With r²SCAN+rVV10, we obtain for BaSrMgSbP in Cmc21 an absolute value of eQV_zz/h at the strontium nucleus of 23.1 MHz, a highest zero-field quadrupole resonance frequency of the Sr nuclei of 3.59 MHz, a principal EFG component Vzz at the Mg site of -1.21 ×10²¹ V/m², a Mg quadrupolar asymmetry parameter ηQ of 0.30, an absolute value of eQV_zz/h at the magnesium nucleus of 5.83 MHz and a highest zero-field quadrupole resonance frequency of the Mg nuclei of 1.72 MHz.
Calculations on palladium aluminum iridium oxide (PdAlIrO₆) in P-31c, #163 with DFT-r2SCAN yield an absolute value of eQV_zz/h at the oxygen nucleus of 6.54 MHz and a highest zero-field quadrupole resonance frequency of the O nuclei of 1.79 MHz.
Calculations on CaAg₃In₂ intermetallic in Cmcm, #63 with DFT-r2SCAN yield an absolute value of eQV_zz/h at the indium nucleus of 133 MHz and a highest zero-field quadrupole resonance frequency of the In nuclei of 20.5 MHz.
Calculations on lithium scandium indium oxide (Li₂ScInO₄) in P2/m, #10 with DFT-r2SCAN yield an absolute value of eQV_zz/h at the indium nucleus of 73.9 MHz and a highest zero-field quadrupole resonance frequency of the In nuclei of 12.3 MHz.
With DFT-r2SCAN, we obtain for Au3GeSb in C2/m an absolute value of eQV_zz/h at the antimony nucleus of 126 MHz and a highest zero-field quadrupole resonance frequency of the Sb nuclei of 34.0 MHz.
Calculations on CaMg2Sb2 in P-3m1 with r²SCAN+rVV10 yield an absolute value of eQV_zz/h at the magnesium nucleus of 0.358 MHz, a highest zero-field quadrupole resonance frequency of the Mg nuclei of 0.107 MHz, a principal EFG component Vzz at the Sb site of 1.09 ×10²¹ V/m², a Sb quadrupolar asymmetry parameter ηQ of 0.00, an absolute value of eQV_zz/h at the antimony nucleus of 14.4 MHz and a highest zero-field quadrupole resonance frequency of the Sb nuclei of 4.31 MHz.
With DFT-r2SCAN, we obtain for Nd3MnAlS7 in P63 an absolute value of eQV_zz/h at the aluminum nucleus of 1.15 MHz and a highest zero-field quadrupole resonance frequency of the Al nuclei of 0.344 MHz.
Calculations on LiCuZrSeS2 in Cmcm with DFT-r2SCAN yield an absolute value of eQV_zz/h at the copper nucleus of 5.65 MHz, a highest zero-field quadrupole resonance frequency of the Cu nuclei of 2.92 MHz, a principal EFG component Vzz at the Zr site of 5.97 ×10²¹ V/m², a Zr quadrupolar asymmetry parameter ηQ of 0.08, an absolute value of eQV_zz/h at the zirconium nucleus of 25.4 MHz and a highest zero-field quadrupole resonance frequency of the Zr nuclei of 7.61 MHz.